First-principles data

compound & symmetry & theory & remark & energy of mixing from CaPdSn2 and CaPdGe2 in the Cmcm structure [meV/atom] \\
\hline
CaPdSnGe & Cmc2$_1$ & SOGGA & doubtful: it includes the strain energy of another functional's geometry & 14.99 \\